Computed values

crystal & space group & functional & result \\
\hline
InPt2Rb2 & Immm & r²SCAN+rVV10 & density 8.08 g/cm^3; decomposition energy (negative if stable) 64 meV atom⁻¹; energy of cohesion 3.56 eV atom⁻¹; electronic density of states at the Fermi level N(EF) 0.29 per eV per atom \\
ZrY2CaNaKSb2SeCl2 & P4/nmm & LDA & density 4.54 g/cm^3; decomposition energy (negative if stable) 62 meV atom⁻¹; electronic density of states at the Fermi level N(EF) 0.38 per eV per atom \\
Ba6Cm2Mo3O18 & P-1 & r²SCAN+U & density 7.02 g/cm^3; decomposition energy (negative if stable) 18 meV atom⁻¹ \\
MoWTe4 & Pnma & vdW-DF-cx & density 8.85 g/cm^3; decomposition energy (negative if stable) 10 meV atom⁻¹ \\
LaMgCo4 & F-43m & r2SCAN & density 7.25 g/cm^3; decomposition energy (negative if stable) 147 meV atom⁻¹; energy of cohesion 4.00 eV atom⁻¹; electronic density of states at the Fermi level N(EF) 1.22 per eV per atom \\
OsSc2 & Fd-3m & r2SCAN & density 8.08 g/cm^3; decomposition energy (negative if stable) 122 meV atom⁻¹; energy of cohesion 5.71 eV atom⁻¹; electronic density of states at the Fermi level N(EF) 0.61 per eV per atom \\
In3TlP4 & P-43m & r²SCAN+rVV10 & density 5.40 g/cm^3; decomposition energy (negative if stable) 56 meV atom⁻¹; energy of cohesion 3.28 eV atom⁻¹ \\
Zn2Ni & P-62m & r2SCAN & density 8.48 g/cm^3; decomposition energy (negative if stable) 68 meV atom⁻¹; energy of cohesion 2.68 eV atom⁻¹; electronic density of states at the Fermi level N(EF) 0.33 per eV per atom \\
Al9Fe2Ac & P6/mmm & r2SCAN & density 4.57 g/cm^3; decomposition energy (negative if stable) -7 meV atom⁻¹; energy of cohesion 4.06 eV atom⁻¹; electronic density of states at the Fermi level N(EF) 0.36 per eV per atom \\
Sn5Zr2Te2 & I4/mmm & r2SCAN & density 7.12 g/cm^3; decomposition energy (negative if stable) 169 meV atom⁻¹; energy of cohesion 3.91 eV atom⁻¹; electronic density of states at the Fermi level N(EF) 0.29 per eV per atom \\
Bi4O9 & R-3m & r2SCAN & density 8.01 g/cm^3; decomposition energy (negative if stable) 140 meV atom⁻¹; energy of cohesion 3.55 eV atom⁻¹ \\
Cr2SbO6 & P42/mnm & r2SCAN & density 5.77 g/cm^3; decomposition energy (negative if stable) 3 meV atom⁻¹; energy of cohesion 4.98 eV atom⁻¹; electronic density of states at the Fermi level N(EF) 0.26 per eV per atom \\
RhRuBaGe2 & I-4m2 & revTPSS & density 7.94 g/cm^3; electronic density of states at the Fermi level N(EF) 0.36 per eV per atom \\
Tm3BO6 & Cmc21 & r2SCAN & density 8.83 g/cm^3; decomposition energy (negative if stable) 68 meV atom⁻¹ \\
Ni3MgLi2O8 & P4_332 & r2SCAN & density 4.38 g/cm^3; decomposition energy (negative if stable) -23 meV atom⁻¹; energy of cohesion 4.56 eV atom⁻¹ \\
Ti6Ta3Au4C6H & R3m & r2SCAN & density 11.03 g/cm^3; energy of cohesion 6.43 eV atom⁻¹; electronic density of states at the Fermi level N(EF) 0.333 per eV per atom \\
In2SbAs & P-4m2 & r²SCAN+rVV10 & density 5.65 g/cm^3; decomposition energy (negative if stable) 23 meV atom⁻¹; energy of cohesion 3.05 eV atom⁻¹; electronic density of states at the Fermi level N(EF) 0.00 per eV per atom \\
CaY2ThC5 & P2/m & r2SCAN & density 5.60 g/cm^3; decomposition energy (negative if stable) 61 meV atom⁻¹; energy of cohesion 6.38 eV atom⁻¹; electronic density of states at the Fermi level N(EF) 0.44 per eV per atom \\
Al2GaAs3 & I-4m2 & r²SCAN+rVV10 & density 4.26 g/cm^3; decomposition energy (negative if stable) 3 meV atom⁻¹; energy of cohesion 3.83 eV atom⁻¹ \\
Zn2BeS3 & Cc & r²SCAN+rVV10 & density 3.73 g/cm^3; decomposition energy (negative if stable) 12 meV atom⁻¹; energy of cohesion 3.80 eV atom⁻¹ \\
ZnCu2Ti & Fm-3m & r2SCAN & density 7.64 g/cm^3; decomposition energy (negative if stable) -24 meV atom⁻¹; energy of cohesion 3.68 eV atom⁻¹; electronic density of states at the Fermi level N(EF) 0.39 per eV per atom \\
La4CuAl3O12 & R-3 & r2SCAN & density 6.67 g/cm^3; decomposition energy (negative if stable) 27 meV atom⁻¹; energy of cohesion 6.48 eV atom⁻¹ \\
PdRhBaGe2 & F222 & r2SCAN & density 7.42 g/cm^3; decomposition energy (negative if stable) 52 meV atom⁻¹; energy of cohesion 4.58 eV atom⁻¹; electronic density of states at the Fermi level N(EF) 0.51 per eV per atom \\
ZrLi2N2 & P-3m1 & r2SCAN & density 4.37 g/cm^3; decomposition energy (negative if stable) -113 meV atom⁻¹; energy of cohesion 4.99 eV atom⁻¹ \\